{"formula": "CH7N7O4", "sg": "#7", "case": "-3% biaxial strain in the (001) plane", "xc": "LDA", "remark": "doubtful", "effective mass of electrons [m0]": 6.07}